First-principles data

[r2SCAN+rVV10 on rev-vdW-DF2 geometries] pristine (110) surface of rutile GeO2, ordered monolayer of the amine C10H6F17N (R-NH2 → RNH2*, R = 1H,1H,2H,2H-perfluorodecyl) (remark: this kind of calculation missed its lab check; sensitive to the slab's thickness): packing density with the lowest energy per molecule (out of 2.24, 2.8 and 3.74) = 2.24 molecules/nm²